Simulation summary

HSE06 on r2SCAN geometries gives an O atom (bonded to 2 Ga and 1 Zn; 3.57 Å from the defect) at an O vacancy (charge +2; the missing O was bonded to 3 Ga; nearest metals Ga at 2.2 Å, Ga at 2.5 Å, Ga at 2.6 Å, Ga at 3.1 Å and Zn at 3.1 Å) in non-crystalline Ga-Zn oxide of metal composition Ga:Zn = 5:1 (remark: such values missed their lab check; a learned potential made the glass) a ¹⁷O quadrupolar coupling constant C_Q of 5.20 MHz.
RPBE//rev-vdW-DF2 predicts that CHCC(ads) → CCC(ads) + H(ads) on RuAl(110) with mixed Al/Ru termination has an energy barrier for the surface reaction from the adsorbed initial state of 0.98 eV.
RPBE predicts that copper(I) iodide in F-43m (under [100] uniaxial tensile stress) (remark: past the first instability in r2SCAN) has a tensile stress (true) at 60% extension of 10.9 GPa, a tensile stress (true) at 62.5% extension of 10.9 GPa, a tensile stress (true) at 65% extension of 10.8 GPa, a tensile stress (true) at 67.5% extension of 10.8 GPa and a tensile stress (true) at 70% extension of 10.7 GPa.
LAK on r2SCAN geometries predicts that a Ga atom (bonded to 4 O at 1.84 to 1.87 Å) in non-crystalline In–Ga–Zn oxide with [In]:[Ga]:[Zn] = 3:2:1 (quenched, defect-free, sample ID 5) (remark: such values missed their lab check; a learned potential made the glass) has a ⁷¹Ga quadrupolar coupling constant C_Q of -15.4 MHz.
r2SCAN with a full core hole predicts that an O atom (neighbours Ga at 1.84 Å (which has 4 O), Zn at 1.90 Å (4 O), Ga at 1.97 Å (5 O)) in non-crystalline In–Ga–Zn oxide with [In]:[Ga]:[Zn] = 2:1:3 (defect-free quenched configuration #5, spectral broadening 1 eV, measured ZnO peak used as the energy calibration standard) (remark: not checked against measurements; a learned potential made the glass) has an O K-edge absorption cross section at the 1st of 4 peaks of 0.96 Mb, an O K-edge XANES peak height (absolute cross section, 2nd of 4 peaks) of 0.97 Mb, an oxygen K-edge X-ray absorption cross section at peak 3 of 4 of 0.67 Mb and a cross section at the 4th of 4 maxima in the O K-edge XANES of 0.48 Mb.
r2SCAN + T-matrix and Boltzmann transport gives P_i in beta-silicon nitride in P63/m (q = +2, spin 1/2, defects at 1×10²⁶ m⁻³, phonon-electron scattering omitted, mean over crystal directions) (remark: this method missed its lab check on dopants that give free carriers; the defect's scattering is probably a little low; leaves out scattering by the defect's spin or reorientation; this method makes the pure crystal's conductivity far too high) a 1/κ_defective − 1/κ_pristine at 300 K of 4.9 m K/kW.
r2SCAN with semicore states gives an O atom (bonded to 4 Zn at 1.95 to 2.04 Å) in non-crystalline Ga-Zn oxide of metal composition Ga:Zn = 1:1 (quenched, defect-free, sample ID 7) (remark: such values missed their lab check; a learned potential made the glass) a ¹⁷O quadrupolar coupling constant C_Q of -2.90 MHz.
LAK with a full core hole on r2SCAN geometries predicts that an O atom (neighbours Ga at 1.85 Å (which has 4 O), Ga at 1.88 Å (4 O), Ga at 1.92 Å (5 O)) in Ga2O3 in the amorphous phase (defect-free quenched configuration #8, spectral broadening 1 eV, measured ZnO peak used as the energy calibration standard) (remark: not checked against measurements; a learned potential made the glass) has an O K-edge absorption cross section at the 1st of 4 peaks of 1.09 Mb, an O K-edge XANES peak height (absolute cross section, 2nd of 4 peaks) of 1.11 Mb, an oxygen K-edge X-ray absorption cross section at peak 3 of 4 of 1.03 Mb and a cross section at the 4th of 4 maxima in the O K-edge XANES of 0.32 Mb.
r2SCAN+rVV10 gives the reaction Si-H* + SiH3Me → Si-SiH2Me* + H2 (ligand exchange on a hydrogen-ended surface) on Si(100)-2×1 slab with the dangling bond of every dimer atom saturated by one H (periodic cell with a 1.18 nm² cross section) a ZPE(TS) − ZPE(adsorbed reactants) of -0.05 eV, a change in zero-point energy from the separated reactants to the transition state of -0.05 eV, a ΔE_ZPE for reactant adsorption before reaction of 0.01 eV and a ZPE correction to the reaction energy from separated reactants to separated products of -0.12 eV.
harmonic transition-state theory on optB88-vdW//rev-vdW-DF2 predicts that splitting of chemisorbed AlClF into adsorbed AlF and a chlorine adatom on Al-terminated Ni2Al3(10-11) (remark: the same calculation in rev-vdW-DF2 missed its lab check on barriers) has a log10 k_f(200 °C) in s⁻¹ of 9.9, a log10 k_f(300 °C) in s⁻¹ of 10.4, a log10 k_f(400 °C) in s⁻¹ of 10.8 and a base-10 logarithm of the per-site reverse rate constant in s⁻¹ at 300 °C and unit coverages of 6.8.
B3LYP-D4/C-PCM gives the intermediate in the aqueous cleavage of the Sn-O bond of Sn(OH)-OSnOH (a cluster model of SnO) by HF with H3O⁺ (3 further explicit waters, etchant at 1 mol/L, its parts already together, a path on which the metal first binds the new group; at this point: with the bond whole and a new group other than water on the metal) a length of the Sn–O bond to the leaving group of 2.215 Å, a new Sn–F bond length of 2.106 Å and an entering group–reaction centre–leaving group bond angle of 85 °.
ωB97M-V/SMD//B3LYP-D4 gives the first reaction intermediate in the H3O⁺-assisted hydrolytic scission of the Si–O linkage of Si(OSiH3)F2–OSiH3 (modelling SiO2) in water (6 further explicit waters, etchant at 1 mol/L, associative path; at this point: adduct) a WBI of the Si–O bond to the leaving group of 0.71, an IAO partial charge of the central Si of 1.97 e and an IAO-derived partial atomic charge on the O being displaced of -1.02 e.
ωB97M-V/SMD//B3LYP-D4 gives the first transition state in the aqueous cleavage of the Si-Si bond of SiH(OH)-Si on an edge of a ten-atom cage cut from silicon and capped with H, as on a (100) face (a cluster model of silicon) by F⁻ with NH4⁺ (3 further explicit waters, etchant at 1 mol/L, its parts already together, associative path; at this point: Si-F forms) a Si-Si Wiberg bond order (bond to the leaving group) of 0.95, an IAO partial charge of the central Si of 0.76 e, an IAO-derived partial atomic charge on the Si being displaced of 0.02 e and a forming-bond Si–F Wiberg index of 0.14.
r2SCAN+rVV10 gives the band of the rock of CH3 bonded to Si (the highest in wavenumber of 3 such; 3 modes per cell) at the reacting site after the step SiMe3Cl → SiMe3* + Cl* on (-111)-oriented monoclinic HfO2 with a bare surface (lateral cell size 1.3 nm²) (remark: such values missed their lab check in r2SCAN+rVV10; the product may have lower forms) a mean harmonic wavenumber weighted by IR intensity of 855 cm⁻¹ and a harmonic frequency of the deuterated isotopologue (D replacing H) of 735 cm⁻¹.
r2SCAN on r2SCAN+rVV10 geometries predicts that a surface Al atom (bonded to 9 Al, and to Sn of the adsorbate; 0.1 Å above the adsorbate-free surface's top heavy atom) beside intact adsorbed Sn(NMe2)4 on pristine Al(111) (surface coverage 0.91 nm⁻²) (remark: partly dissociated, with a bond stretched by over 18%; at best metastable, as a reacted form is lower) has a ground-state Bader charge of Al of 0.05 e and a Bader charge on core-ionised Al, counting the hole's positive charge of -1.28 e.
HSE06 on r2SCAN geometries predicts that a Ga atom (neighbours O at 1.79, 1.87 and 1.96 Å; nearest metal Zn at 2.92 Å; 3.05 Å from the defect) with the most spin in its sphere at an O vacancy holding one H (charge 0; as H on metal; the missing O was bonded to 3 In and 1 Zn; nearest metals Zn at 1.8 Å, In at 2.2 Å, In at 2.4 Å, In at 2.6 Å and Zn at 3.0 Å) in InGaZnO4 in the amorphous phase (remark: not checked against measurements; a learned potential made the glass; it may ionize in a larger cell; this method's Ga and In couplings were 30 to 70% too small in two measured radicals; the isotropic part lacks core polarization; this form is never the stable one in HSE06) has an isotropic ⁶⁹Ga hyperfine interaction A_iso of 2681 MHz, a smallest-magnitude ⁶⁹Ga A-tensor principal value of 2608 MHz, a ⁶⁹Ga hyperfine principal value (intermediate in magnitude) of 2609 MHz and a principal ⁶⁹Ga hyperfine coupling constant of largest magnitude of 2826 MHz.
DFT (PBEsol) gives antipolar o-ZrO2 (Pbca) (in-plane lattice fixed to the polar phase's (101) plane at -1% biaxial strain, most stable orientation of this phase) (remark: not checked against measurements) a ΔE vs. polar Pca21 film of -14.9 meV per formula unit.
DFT (r2SCAN) predicts that an O atom (bonded to 2 In and 3 Zn; 2.71 Å from the defect) at an O vacancy holding one H (charge +1; as H on metal; the missing O was bonded to 1 In and 2 Zn; nearest metals Zn at 1.9 Å, Zn at 2.0 Å, In at 2.3 Å, Zn at 2.8 Å and Zn at 3.1 Å) in non-crystalline In–Ga–Zn oxide with [In]:[Ga]:[Zn] = 5:1:6 (remark: such values missed their lab check; a learned potential made the glass; includes a lasting rearrangement of the glass) has a ¹⁷O quadrupolar coupling constant C_Q of 1.79 MHz and a η_Q of 0.65.
DFT (r2SCAN) predicts that the Ga_As–N_As center in gallium arsenide (charge 0, Cs symmetry, local vibrational mode: the 2nd highest of 3) (remark: the ground state's spin is unsure; a nearby empty level may soften the modes too much; another spin is lower in r2SCAN) has an ω_harm of 452 cm⁻¹, a harmonic mode frequency ω (64-site supercell, Brillouin zone sampled at one point) of 439 cm⁻¹ and a harmonic vibrational frequency with the defect's ¹⁴N replaced by ¹⁵N of 438 cm⁻¹.
HISS gives O_i near the a-Al2O3/a-In3GaZn2O8 interface (interface #1, 2.8 Å into a-In3GaZn2O8, bonds: In ×1, O ×1, Zn ×1 for charge +2 and Al ×1, In ×2, Zn ×1 for charge -2) (remark: one site in one model; not converged with the cell's size; the same calculation in HSE06 missed its lab check) an effective correlation energy U for defect charge q = +1 of 1.50 eV.
PBEsol on HSE06 geometries predicts that N on O's site next to a vacancy of Mg in MgO in Fm-3m (charge -1, spin 1, about C2v symmetry, nucleus: O with 6 Mg at 2.09 to 2.11 Å, 3.01 Å from the atom with the most spin, mean of 2 alike) has a ¹⁷O Fermi contact term of 1.47 MHz, an axial component of the ¹⁷O hyperfine tensor, (A∥ − A_iso)/2 of -0.13 MHz and a Voronoi spin population of the atom of -0.003 electrons.
DFT (r2SCAN) predicts that Ga_C in Ti2CN in I41/amd (atomically ordered alloy) (remark: not checked against measurements) has a dissolution energy of Ga with bulk Ga and diamond as reference states of 5.27 eV.
RPBE//rev-vdW-DF2 gives the reaction Ru(PF3)2* → Ru(PF3)* + PF3* on Ru/Si-terminated CsCl-type RuSi(110) precovered with 6.2 P per nm² (simulation cell of 0.97 nm² in the surface plane) (remark: this method puts whole depositions too far uphill; the surface itself rearranges; the layer rearranges into a higher form than its reference, and a lower one may exist) a ΔE of reaction with adsorbates at infinite separation of 0.43 eV.
rev-vdW-DF2 with HSE06 band edges predicts that Re_In in AlInP2 in P-4m2 (μ_i = μ_i(pure element) for every species) (remark: not checked against measurements) has a defect formation energy with E_F halfway between the VBM and CBM of 2.45 eV and an equilibrium charge state for a mid-gap Fermi level of 0.00 e.
RPBE-D3//r2SCAN+rVV10 gives HfCp(NMe2)3 adsorbed on a free monolayer of WS2 (molecular adsorption, coverage 0.72 nm⁻²) (remark: not checked against measurements) an E_ads (negative for stable adsorption) of -0.86 eV.
r2SCAN+rVV10 gives the reaction Ti-O + HF → Ti-F + H-O of one molecule with one Ti-O bond in amorphous SrTiO3 (at one 1.79 Å bond picked for a low transition state, with the attacked Ti bonded to 5 O, and the leaving O to 2 Ti and 1 Sr at angles of 106° and 157° to the bond) (remark: this method missed its lab check on reaction energies; a learned potential made the glass; other bonds change too; the search is unsure in glasses with a metal; the molecule falls apart with no barrier; the attacked bond doesn't fully break) a ΔE_r with respect to the isolated gas molecule and the empty glass host (exothermic if < 0) of -1.66 eV.
PBEsol on rescaled r2SCAN geometries predicts that a freestanding 1.19 nm thick membrane with (110) surface orientation, made of zirconium disilicide in Cmcm (20 atomic layers, symmetric Si termination, as-cut d_12 = 0.37 Å to the subsurface Si layer, T = 300 K, I ∥ [1-10]) (remark: not checked against measurements) has a conductance per unit width in the ballistic limit (Fermi energy shifted by -0.2 eV) of 3.46 G₀/nm, a conductance per unit width in the ballistic limit (Fermi energy shifted by -0.1 eV) of 3.13 G₀/nm, a conductance per unit width in the ballistic limit (Fermi energy shifted by +0.1 eV) of 4.13 G₀/nm and a conductance per unit width in the ballistic limit (Fermi energy shifted by +0.2 eV) of 4.04 G₀/nm.
rev-vdW-DF2 gives Sc(C17H29)(C8H8)(s) (molecular crystal, SG P21/c, 4 f.u./primitive cell, hypothetical packing modeled on the Y analog) a crystal density of 1.196 g/cm³ and a lattice repeat distance along the unique axis of 21.252 Å.
DFT (r2SCAN) gives an O atom (bonded to 2 In and 2 Ga; 3.84 Å from the defect) at an O vacancy holding two H (charge +2; as one H on metal and a hydroxyl; the missing O was bonded to 3 Ga; nearest metals Ga at 1.9 Å, Ga at 1.9 Å, Ga at 3.1 Å, Ga at 3.8 Å and Ga at 3.9 Å) in non-crystalline In-Ga oxide of metal composition In:Ga = 1:5 (remark: such values missed their lab check; a learned potential made the glass) a ¹⁷O quadrupolar coupling constant C_Q of 2.73 MHz and a η_Q of 0.42.
RPBE//rev-vdW-DF2 predicts that COOH adsorbed on Rh(211) precovered with 1.7 acac per nm² (1.78 nm² cell, acac: acetylacetonate) (remark: the same calculation in rev-vdW-DF2 missed its lab check on clean surfaces; the clean surface's cell may differ in width) has a change in E_ads with respect to the pristine surface (positive = less strongly bound) of -0.19 eV.
PW6B95-D3(BJ)//ωB97X-D3(BJ) gives the reactant complex of the gas-phase silylation Ni(dmap)2 + SiH2Cl2 → Ni(SiHCl2)(dmap) + Hdmap (singlet; Hdmap: 1-dimethylamino-2-propanol, dmap: 1-dimethylamino-2-propoxide) (remark: not checked against measurements; spin-contaminated) a ΔH(298 K) relative to separated reactants of -48.0 kJ mol⁻¹.
r2SCAN-D4/SMD//B3LYP-D4 gives the breaking of the germanium–oxygen bond of Ge(OH)F2-OSiH3, a cluster mimicking the oxide formed from SiGe, by the F⁻ ion in water (3 added explicit waters, c(etchant) = 1 mol/L, along the associative path) (remark: this method missed its lab check) a free energy of activation ΔG_act (25 °C, max. rise from reactants or any prior minimum) of 25.7 kJ mol⁻¹ and a log₁₀(k_TST/s⁻¹) per bond (25 °C, [etchant] = 1 M) of 8.3.